DFT results

Compound & Symmetry & Functional & Shear modulus [GPa] & Modulus of elasticity in tension [GPa] \\
\hline
Co3Al2 & I4/mmm & DFT-PBEsol & 103 & 261 \\